{"compound": "InGa3P2Sb2", "space_group": "No. 115", "system": "Ge_Ga (next to 4 Sb), on 1 of 12 sublattice sites", "method": "DFT-PBEsol", "substitutional energy [eV]": 0.89}
{"compound": "Ga7P2As2Sb3", "space_group": "P1", "system": "Cd substituting for Ga (next to 4 Sb), 1 in 14", "method": "DFT-PBEsol", "substitutional energy [eV]": 0.72}
{"compound": "Sr2Ni3AuSb4", "space_group": "No. 21", "system": "Si_Sb (site 1 of 3), on 1 of 12 sublattice sites", "method": "r2SCAN+SOC", "substitutional energy [eV]": 0.22}
{"compound": "CsAlTe2", "space_group": "C2", "system": "As substituting for Te (4-fold site), 1 in 16", "method": "DFT-HSE06", "remark": "doubtful: it includes the strain energy of another functional's geometry", "substitutional energy [eV]": 1.62}
{"compound": "In2Ge2O7", "space_group": "No. 227", "system": "Ru_Ge, on 1 of 8 sublattice sites", "method": "r2SCAN+rVV10", "remark": "doubtful: it includes the strain energy of another functional's geometry", "substitutional energy [eV]": 2.48}
{"compound": "La3LuO6", "space_group": "Pm", "system": "S substituting for O (site 1 of 6), 1 in 18", "method": "DFT-r2SCAN", "remark": "doubtful: two programs disagree under PBEsol", "substitutional energy [eV]": 2.51}
{"compound": "delafossite PdCoO2", "space_group": "R-3m", "system": "Na substituting for Co, 1 in 7", "method": "DFT-r2SCAN", "substitutional energy [eV]": 1.63}
{"compound": "SrHfO3", "space_group": "No. 63", "system": "Rb_Sr (4-fold site), on 1 of 8 sublattice sites", "method": "SevenNet-l3i5+D3(BJ) (machine-learned potential)", "substitutional energy [eV]": 3.86}
{"compound": "NiAs-type SnCu", "space_group": "P63/mmc", "system": "Si substituting for Sn, 1 in 16", "method": "PET-OMat-S (machine-learned potential)", "substitutional energy [eV]": 0.53}
{"compound": "MgHg2Zn3Te6", "space_group": "P3m1", "system": "Cd substituting for Hg (site 2 of 2), 1 in 8", "method": "r2SCAN+D3(BJ)-ATM", "substitutional energy [eV]": -0.73}
{"compound": "Si3Ge2Sn", "space_group": "No. 8", "system": "Bi_Sn (next to 4 Ge), on 1 of 6 sublattice sites", "method": "MS-PBEl", "remark": "doubtful: it includes the strain energy of another functional's geometry", "substitutional energy [eV]": 0.98}
{"compound": "MgLa3Pt2AuIn2", "space_group": "No. 38", "system": "Hg_In, on 1 of 8 sublattice sites", "method": "DFT-r2SCAN", "substitutional energy [eV]": 0.22}
{"compound": "Sc3Au2Ga4", "space_group": "No. 12", "system": "Ge_Ga (next to 1 Au and 2 Ga), on 1 of 16 sublattice sites", "method": "DFT-r2SCAN", "substitutional energy [eV]": 0.24}
{"compound": "D019 MoCo3", "system": "Cd_Mo, on 1 of 6 sublattice sites", "method": "r2SCAN+rVV10", "substitutional energy [eV]": 1.99}
{"compound": "cubic Laves phase YCo2", "space_group": "Fd-3m", "system": "Hf substituting for Y, 1 in 8", "method": "SOGGA11", "substitutional energy [eV]": -0.27}
{"compound": "D0c Pt3Al", "system": "Au_Al, on 1 of 8 sublattice sites", "method": "DFT-r2SCAN", "substitutional energy [eV]": 3.77}